When a neutral Hf vacancy in HfZrAu2 in P4mm (32-atom cell) is calculated with DFT (PBEsol), the density of states within about 0.4 eV of the Fermi energy is 0.613 states/eV per atom.

We ran DFT (r2SCAN) on Pb replacing Co in L21 Co2FeAl (1 in 16) and found that its density of states within about 0.4 eV of the Fermi energy is 0.274 states/eV per atom, its spin polarisation in the vicinity of the Fermi level is 11.13 % and its largest on-site spin moment is 3.080 μB.

We ran DFT (r2SCAN) on Bi replacing Ge in La4Ge3 in I-43d (1 in 12) (remark: doubtful) and found that its density of states within about 0.4 eV of the Fermi energy is 0.545 states/eV per atom.

When La3Ru in Pnma is calculated with HSE12, the density of states within about 0.4 eV of the Fermi energy is 0.735 states/eV per atom.

When a neutral Al-on-Ti antisite (site 4 of 5) in Ti5Cu3Al2 in P3m1 (40-atom cell) is calculated with DFT (PBEsol), the density of states within about 0.4 eV of the Fermi energy is 0.832 states/eV per atom.

When a neutral missing Sn atom in LaAu5Ga2Sn in P4/mmm (36-atom cell) is calculated with r2SCAN+SOC, the density of states within about 0.4 eV of the Fermi energy is 0.368 states/eV per atom.

We ran DFT (r2SCAN) on Sr2Pd4GeAs3 in C222 and found that its density of states within about 0.4 eV of the Fermi energy is 0.493 states/eV per atom.

We ran DFT (r2SCAN) on a neutral missing Fe atom in Fe2Pd9Ni in P4/mmm (48-atom cell) and found that its density of states within about 0.4 eV of the Fermi energy is 0.853 states/eV per atom, its spin polarisation in the vicinity of the Fermi level is -46.19 % and its largest on-site spin moment is 3.567 μB.

When S replacing O (site 2 of 5) in Y3WO7 in C222_1 (1 in 28) is calculated with DFT (r2SCAN), the density of states within about 0.4 eV of the Fermi energy is 0.035 states/eV per atom.

When a neutral Mg-on-In antisite in SrMg2InGe in I4mm (25-atom cell) is calculated with optB88-vdW, the density of states within about 0.4 eV of the Fermi energy is 0.283 states/eV per atom.

We ran v2-sregTM on Ta2WMoS8 in P3m1 and found that its density of states within about 0.4 eV of the Fermi energy is 0.326 states/eV per atom.

We ran r2SCAN+D3(BJ)-ATM on As replacing N in Sc3GeN2 in P6_3/mmc (1 in 12) and found that its density of states within about 0.4 eV of the Fermi energy is 0.203 states/eV per atom.

We ran HSE12 on a neutral missing Zr atom (site 2 of 3) in Hf3Zr5N8 in P-1 (32-atom cell) and found that its density of states within about 0.4 eV of the Fermi energy is 0.217 states/eV per atom.

When Ag replacing Cu in ZrCuGeAs in P4/nmm (1 in 8) is calculated with r2SCAN+rVV10, the density of states within about 0.4 eV of the Fermi energy is 0.161 states/eV per atom.

When a neutral Si-on-Rh antisite in ScRhCuSi2 in I-4m2 (25-atom cell) is calculated with DFT (r2SCAN), the density of states within about 0.4 eV of the Fermi energy is 0.435 states/eV per atom.

When TiMoB4 in P6/mmm is calculated with DFT (r2SCAN), the density of states within about 0.4 eV of the Fermi energy is 0.338 states/eV per atom.

We ran HISS on Hf2Cr3Ir in P63/mmc and found that its density of states within about 0.4 eV of the Fermi energy is 0.640 states/eV per atom.

When ZrMnPt2 in I4/mmm is calculated with DFT (r2SCAN), the density of states within about 0.4 eV of the Fermi energy is 0.557 states/eV per atom, the spin polarisation in the vicinity of the Fermi level is -36.39 % and the largest on-site spin moment is 4.102 μB.

We ran DFT (r2SCAN) on Sb substituting for Te in Ag2HgGeS2Te2 in Fmm2 (1 in 8) and found that its density of states within about 0.4 eV of the Fermi energy is 0.133 states/eV per atom.

We ran hybrid DFT (HSE06) on Ta3S4 in P6_3/m and found that its density of states within about 0.4 eV of the Fermi energy is 0.254 states/eV per atom.

When Hf replacing Y (8-fold site) in Mn5Si3-type Y5Si3 (1 in 20) is calculated with WC, the density of states within about 0.4 eV of the Fermi energy is 0.711 states/eV per atom.

When Fe3Al in Fm-3m is calculated with hybrid DFT (HSE06), the density of states within about 0.4 eV of the Fermi energy is 0.499 states/eV per atom, the spin polarisation in the vicinity of the Fermi level is -54.30 % and the largest on-site spin moment is 3.101 μB. Experiment gives Fe3Al (Fm-3m) an ordered moment of 1.46 μB (D03, for Fe, Fe1 site).

When a neutral N interstitial defect in Sr2MgZn4Si3 in P-4m2 (30-atom cell) is calculated with DFT (PBEsol), the density of states within about 0.4 eV of the Fermi energy is 0.268 states/eV per atom.

When Bi replacing Ta (site 1 of 2) in 4Hb-TaSe2 in P6_3/mmc (1 in 16) is calculated with BEEF-vdW (remark: doubtful: the cells may differ in a second way, such as a distortion that only some of them made, so their differences needn't come from the stated change), the density of states within about 0.4 eV of the Fermi energy is 0.522 states/eV per atom.